{"compound": "amorphous InGaZnO4", "system": "O atom (neighbours Ga at 1.81 Å (which has 4 O), Ga at 1.82 Å (4 O), Zn at 1.96 Å (4 O)), quenched sample no. 3, free of defects", "method": "r²SCAN ΔSCF", "remark": "not checked against measurements; a learned potential made the glass", "O 1s BE shift vs. mean O BE of the defect-free film [eV]": 0.29}
{"compound": "a-SiO2 functionalized with OH at 4.1 groups/nm²", "system": "O atom (in a molecule with no bond to the surface; bonded to H and C; accepting an H bond from O, donating an H bond to O) of intact adsorbed BuOH, adsorbate coverage of 0.69 per nm²", "method": "HSE06 ΔSCF on r²SCAN+rVV10 geometries", "remark": "not checked against measurements; one small patch, and a learned potential made the glass; the surface is metastable, as it has a lower form", "core-level O 1s binding-energy shift (relative to O bonded to H and C in gaseous BuOH) [eV]": -0.19}
{"compound": "SiO2 on 4H-SiC(1-100)", "system": "O atom (bonded to 2 Si at 1.63 to 1.64 Å with an angle of 125°; 3.0 Å from the defect's centre; 2.8 Å into the amorphous SiO2 from the interface) at a Si dangling bond (backed by three C) with added F (charge 0; 0.3 Å into the amorphous SiO2 from the interface) in a stack", "method": "PBEsol ΔSCF on HSE06 geometries", "remark": "atoms' shifts narrowly missed their lab check; one small model of the interface", "ΔBE(O 1s) vs. the interior mean of defect-free amorphous SiO2 [eV]": -0.37, "O 1s core-level shift in the initial-state approximation, relative to the average for atoms inside the amorphous SiO2 in the absence of the defect [eV]": -0.15, "O 1s final-state shift, referenced to the mean peak position in the interior of the pristine amorphous SiO2 [eV]": -0.22}
{"compound": "amorphous mixed oxide of indium, gallium and zinc in the atomic proportions 4:2:3", "system": "O atom (neighbours In at 2.19 Å (which has 5 O), In at 2.20 Å (5 O), In at 2.27 Å (5 O), In at 2.35 Å (5 O); 2.73 Å from the defect) at an O vacancy holding one H (charge +1; as H on metal; the missing O was bonded to 1 In, 1 Ga and 1 Zn; nearest metals Ga at 2.0 Å, Zn at 2.0 Å, In at 2.2 Å, In at 3.2 Å and In at 3.3 Å)", "method": "r²SCAN ΔSCF", "remark": "not checked against measurements; a learned potential made the glass; includes a lasting rearrangement of the glass; without the cell's charged background, about 0.2 eV higher per unit of positive charge", "O 1s BE shift vs. mean O BE of the defect-free film [eV]": 0.26}